Q: What does PET-OMat-S (machine-learned potential) give for YSc₂AlN₄ (I4/mmm)?
A: The lowest optical-branch frequency at the BZ center (negative for an imaginary mode) is -231.7 cm^-1.

Q: What does MACE-MPA-0 (machine-learned potential) give for ScCrH₂ (Pmmm) (uniaxial strain ε = +1% along [001])?
A: The lowest optical-branch frequency at the BZ center (negative for an imaginary mode) is 141.2 cm^-1.

Task: estimate the MACE-MPA-0 (machine-learned potential) result for HfZrSi₄ (P2/c).
Answer: B_0 133 GPa

Q: What does MACE-MPA-0 (machine-learned potential) give for TaV3C4 (P-6m2)?
A: The E_f is -0.3 eV/atom.

Task: estimate the SevenNet-l3i5 (machine-learned potential) result for NiAs-type MnSe (P63/mmc) (+1% biaxial strain in the (0001) plane) (remark: without LO-TO splitting).
Answer: ω_max(Γ) 213 cm^-1

Task: estimate the PBE+D3(BJ) result for Mo4SSe7 (Pm) (+2.4% uniaxial strain along [100], other dimensions held) (remark: doubtful).
Answer: electron effective mass 0.62 m_e

Q: What does r2SCAN give for Hf₃ZrO₈ (P-4m2) (at the lattice parameters of Hf₃TiO₈)?
A: The electron effective mass is 1.09 m_e.

Q: What does rev-vdW-DF2 give for Pt₂Pd₂GeSi (Cm)?
A: The electronic DOS in a window of about ±0.4 eV centered on the Fermi energy is 0.329 states/eV per atom.